Calculated properties

When a surface Ta atom (bonded to 5 N, and to Co of the adsorbate; 0.6 Å below the adsorbate-free surface's top heavy atom; one of 2 alike) beside intact adsorbed CoCp2 on bare, distorted (100) surface of cubic TaN (adsorption density 0.65 nm⁻²) is calculated with r2SCAN+rVV10 (remark: the thin slab distorts; the surface is metastable, as it has a lower form; partly dissociated, with a bond stretched by over 18%), the min. Ta-N bond distance is 2.16 Å, the length of the longest tantalum–nitrogen bond is 2.30 Å and the surface–adsorbate Ta–Co bond length is 2.51 Å.